First-principles data

RPBE gives CoPtPdNi [Pmmm] (remark: doubtful: it includes the strain energy of another functional's geometry) a ΔE_f of 0.02 eV per atom.
PBE gives TaSiCSn [Pmm2, No. 25] a ΔE_f of 0.54 eV per atom.
r2SCAN gives lead zirconate titanate 50/50 [I4/m, No. 87] a ΔE_f of -2.65 eV per atom.
PET-OMat-S (machine-learned potential) predicts that Al8NbTa3 [P3m1, No. 156] has a ΔE_f of -0.22 eV per atom.
r2SCAN+D3(BJ)-ATM gives tetragonal double perovskite WCdSr2O6 [I4/m, No. 87] (remark: doubtful: it includes the strain energy of another functional's geometry) a ΔE_f of -2.65 eV per atom.
PBEsol gives Ge9C [Imm2, No. 44] a ΔE_f of 0.21 eV per atom.
vdW-DF-C09 gives MgPd6Au [P4/mmm] (remark: doubtful: it includes the strain energy of another functional's geometry) a ΔE_f of -0.25 eV per atom.
PBE gives Dy3Ru4Ni3Ga4 [Immm] a ΔE_f of -0.38 eV per atom.
MACE-MPA-0 (machine-learned potential) gives TaWSe4 [P-6m2] (remark: doubtful: it includes the strain energy of another functional's geometry) a ΔE_f of -0.68 eV per atom.
LDA gives TaZrTi2N4 [C2/m] (remark: doubtful: it includes the strain energy of another functional's geometry) a ΔE_f of -2.17 eV per atom.
r2SCAN gives Ba3SrTi2O8 [Amm2] a ΔE_f of -3.33 eV per atom.
MACE-MPA-0 (machine-learned potential) gives TaHfMoC3 [P3m1] a ΔE_f of -0.55 eV per atom.
PBE predicts that WTiGe2 [Pmm2, No. 25] has a ΔE_f of -0.12 eV per atom.
r2SCAN gives Pb3Si5 [P3m1, No. 156] (remark: doubtful: it includes the strain energy of another functional's geometry) a ΔE_f of 0.29 eV per atom.
MACE-MPA-0 (machine-learned potential) predicts that Pb8S3Se5 [P2/m] has a ΔE_f of -0.56 eV per atom.
PET-OMat-S (machine-learned potential) gives Sn2CSi5 [Cmm2, No. 35] a ΔE_f of 0.33 eV per atom.
PBE predicts that hexagonal FeSe [P63/mmc] has a ΔE_f of -0.09 eV per atom. In the lab, it shows a formation enthalpy of -75 kJ/mol (NiAs type, 298 K).
PBE+U predicts that Cr2In2Tl2O7 [P-3m1, No. 164] has a ΔE_f of -1.49 eV per atom.
PBEsol predicts that Ge2SSe [R-3m, No. 166] has a ΔE_f of -0.27 eV per atom.
MACE-MPA-0 (machine-learned potential) gives Al4Ni [R-3m, No. 166] a ΔE_f of -0.18 eV per atom.
r2SCAN gives NbHf2TiO8 [P2, No. 3] (remark: doubtful: it includes the strain energy of another functional's geometry) a ΔE_f of -3.45 eV per atom.
MACE-MPA-0 (machine-learned potential) predicts that α-CdSO4 [Pmn21] has a ΔE_f of -1.54 eV per atom. In experiments on it, the formation enthalpy is -933 kJ/mol, or -1.61 eV/atom (orthorhombic, 298 K).
r2SCAN predicts that ZnCdMg2Se4 [P4mm, No. 99] (remark: doubtful: it includes the strain energy of another functional's geometry) has a ΔE_f of -1.00 eV per atom.
PET-OMAD-S (machine-learned potential) predicts that Au4BN2Cl [P4/mmm, No. 123] has a ΔE_f of 0.50 eV per atom.
LAK gives MnFePtNi9 [P3m1] (remark: doubtful: it includes the strain energy of another functional's geometry) a ΔE_f of -0.14 eV per atom.
LDA gives Zr4S3Se4Te [Cm, No. 8] (remark: doubtful: it includes the strain energy of another functional's geometry) a ΔE_f of -1.34 eV per atom.
PBEsol predicts that FeRuBi2O6 [R3, No. 146] (remark: doubtful: it includes the strain energy of another functional's geometry) has a ΔE_f of -1.09 eV per atom.
r2SCAN gives TaPF [Cmmm, No. 65] (remark: doubtful: it includes the strain energy of another functional's geometry) a ΔE_f of -1.19 eV per atom.
SCAN gives NbMoS4 [Cmmm, No. 65] (remark: doubtful: it includes the strain energy of another functional's geometry) a ΔE_f of -0.76 eV per atom.
PBEsol gives ZrHfCa2O6 [Fm-3m, No. 225] a ΔE_f of -3.23 eV per atom.
SevenNet-0 (machine-learned potential) gives Zr3HfSi4 [Pm, No. 6] a ΔE_f of -0.91 eV per atom.
PET-OMat-S (machine-learned potential) predicts that Fe2RhNi [P4/mmm] has a ΔE_f of 0.00 eV per atom.